According to r2SCAN meta-GGA, rhombohedral Ba3Ga2H6O18P6 (#148) has a nearest neighbours (H–P) of 1.40 Å, a nearest neighbours (P–O) of 1.51 Å, a nearest neighbours (Ga–O) of 1.93 Å and a nearest neighbours (Ba–O) of 2.74 Å. At the r2SCAN meta-GGA level, triclinic BrF3RbSb (#2) shows a hole mass (at 16° from b) of 2.2 m_e and a hole mass (at 4° from a) of 9.8 m_e.